Computed values

We ran r²SCAN ΔSCF on r²SCAN+rVV10 geometries on a surface Al atom (bonded to 3 O, and to N of the adsorbate; 0.4 Å above the adsorbate-free surface's top heavy atom) beside intact adsorbed benzotriazole on bare α-Al2O3(0001) (coverage 0.73 per nm²) (remark: its lab check passed, but had no case like this; its calibration, in a metal, may not carry over) and found that its core-level Al 2p3/2 binding energy (from the vacuum level of the adsorbate-free surface, calibrated to one measured line) is 78.30 eV.